Simulation summary

BEEF-vdW on rev-vdW-DF2 geometries gives an ordered monolayer of the thiol C12H26S (R-SH → RS* + ½ H2, R = dodecyl) on pristine (110) facet of Mo (3.58 molecules per nm², 1 per cell) (remark: this kind of calculation missed its lab check; such changes were mostly too negative) a work function change upon coating of -1.46 eV.

r2SCAN+rVV10 on rev-vdW-DF2 geometries gives an ordered monolayer of the carboxylic acid C13H23F3O2 (R-COOH → RCOO* + H*, R = 12,12,12-trifluorododecyl, H* on a surface anion) on clean α-Al$_2$O$_3$(0001) surface (3.41 molecules per nm², 2 per cell) (remark: this kind of calculation missed its lab check; such changes were mostly too negative) a work function change upon coating (vacuum level shift, no band bending) of 0.49 eV.

rev-vdW-DF2 gives an ordered monolayer of the phosphonic acid C6H7O3P (R-PO(OH)2 → RPO3H* + ½ H2, R = phenyl) on pristine (110) facet of W (4.72 molecules per nm², 2 per cell) (remark: this kind of calculation missed its lab check; such changes were mostly too negative) a work function change upon coating of -3.10 eV.

optB88-vdW on rev-vdW-DF2 geometries gives an ordered monolayer of the thiol C6HF5S (R-SH → RS* + ½ H2, R = pentafluorophenyl) on bare Cu(111) (2.6 molecules per nm², 1 per cell) (remark: this kind of calculation missed its lab check; without the metal adatoms that real thiolates bind; such changes were mostly too negative; noisy by about 0.05 eV) a work function change upon coating of 0.18 eV.

rev-vdW-DF2 predicts that an ordered monolayer of the alcohol C18H38O (R-OH → RO* + H*, R = octadecyl, H* on a surface anion) on TiO$_2$ (anatase, (101) surface, no adsorbates) (3.45 molecules per nm², 2 per cell) (remark: this kind of calculation missed its lab check; such changes were mostly too negative; protons moved, so the layer isn't quite the equation's product) has a work function change upon coating (vacuum level shift, no band bending) of -1.72 eV.

r2SCAN+rVV10 on rev-vdW-DF2 geometries predicts that an ordered monolayer of the phosphonic acid C4H11O3P (R-PO(OH)2 → RPO3H* + H*, R = butyl, H* on a surface anion) on adsorbate-free monoclinic HfO$_2$(-111) surface (2.29 molecules per nm², 1 per cell) (remark: this kind of calculation missed its lab check; such changes were mostly too negative; protons moved, so the layer isn't quite the equation's product) has a work function change upon coating (vacuum level shift, no band bending) of -1.32 eV.

BEEF-vdW on rev-vdW-DF2 geometries predicts that an ordered monolayer of the amine C18H39N (R-NH2 → RNH2*, R = octadecyl) on unmodified Cu$_2$O (111) surface (3.23 molecules per nm², 1 per cell) (remark: this kind of calculation missed its lab check; such changes were mostly too negative; a non-stoichiometric surface may be more stable; includes a rearrangement of the surface) has a work function change upon coating (vacuum level shift, no band bending) of -2.41 eV.

r2SCAN+rVV10 on rev-vdW-DF2 geometries predicts that an ordered monolayer of the alkyne C14H26 (R-C≡CH → RCC* + ½ H2, R = dodecyl) on unmodified TiN (100) surface (3.74 molecules per nm², 1 per cell) (remark: this kind of calculation missed its lab check; such changes were mostly too negative) has a work function change upon coating of 0.85 eV.